(11-1) triclinic Tm4B3C4 surface [P-1, #2] / r2SCAN / surface energy σ: 1.3 J/m^2
tetragonal dihafnium silicide (Hf2Si) [I4/mcm, #140], (111) surface / r2SCAN / vacuum work function: 3.8 eV
perovskite yttrium chromite / Boltzmann equation in r2SCAN / r2SCAN BTE coherent share of κ_lat at 300 K: 3.93 % / mean fractional phonon linewidth ⟨Γ/ω⟩ at T = 300 K from r²SCAN: 1.4 %
β-Li2TiO3 [C2/c] / r2SCAN / max. principal κL (300 K, BTE, r2SCAN): 3.48 W m⁻¹ K⁻¹
(012) monoclinic NiCoS4 surface [P21/c, #14] / r2SCAN / surface energy σ: 0.8 J/m^2
trigonal AcHf2N3 [P-3m1, #164] / r2SCAN, with independent particles / Im(ñ) of the film at 365 nm: 0.86 / optical constant n of the film at a wavelength of 365 nm: 2.43
Tm2MgGe2 [P4/mbm] / r2SCAN / spectral width of the hyperbolic region: 0.00 eV / CIE 1976 a,b chroma: 2 / L* colour parameter: 75 / a* value: -2 / b*: 1 / plasma energy (minimum over polarisation directions): 2.50 eV
ZnV2O6 [Pbcn] / r2SCAN / shear modulus: 61 GPa / E: 163 GPa
SbSe2 [P-3m1] / r2SCAN+rVV10 / shear modulus: 13 GPa / E: 34 GPa
NaCl-type thorium mononitride / r2SCAN / ρph(300 K) along the best-conducting direction (r2SCAN): 21.19 μΩ cm / resistivity anisotropy ρ_max/ρ_min (r2SCAN): 1.00 / ρph(77 K) from Ziman's formula with r2SCAN: 2.62 μΩ cm / temperature coefficient of the phonon-limited resistivity at 300 K in r2SCAN: 0.391 % per K / Drude relaxation time at 300 K (r2SCAN): 5.2 fs / plasma energy ħω_p (r2SCAN): 6.67 eV
rhombohedral Ti5Si [R32, #155] / r2SCAN / electrical resistivity due to phonon scattering at 300 K in the direction of highest conductivity (r²SCAN plus any spin-orbit coupling correction): 69.83 μΩ cm
monoclinic Cs2TeSe3 [P21/c, #14] / r2SCAN's bands fitted to HSE06's (with spin-orbit coupling) / HSE06 band gap of the underlying bands, including spin–orbit coupling: 2.38 eV
rhombohedral Ca3Ge9B36C [R3m, #160] / r2SCAN / electronic part of the relative permittivity (εel): 8.89 / frequency of the lowest-lying optic mode at the zone centre: 118 cm^-1 / highest Γ-point phonon frequency including LO–TO splitting: 1039 cm^-1 / mean wavenumber of the polar vibrational modes: 215 cm^-1
ZnInPSe [R3m] / strained cells' stresses (r2SCAN) / longitudinal modulus used as AMSET input: 106 GPa
hexagonal magnesium hydroxychloride (Mg(OH)Cl) [P63mc, #186], (20-21) surface / r2SCAN+rVV10 / surface energy σ: 0.5 J/m^2
tetragonal Sr2MnSbO6 [I4/m, #87] / r2SCAN / r2SCAN BTE mean free path Λ50 at 50% thermal conductivity accumulation at 300 K: 20.0 nm / relative weight of four-phonon processes in the scattering of heat-conducting phonons at 300 K (r2SCAN Boltzmann transport): 10.0 %